First-principles data

Compound, Space group, Case, Theory, "E − E(P-3m1 order, 10% unlike pairs) [meV atom⁻¹]"
WSTe, No. 164, "ordering with P-3m1 symmetry, 15% of pairs unlike", PBE+D3(BJ), 4.770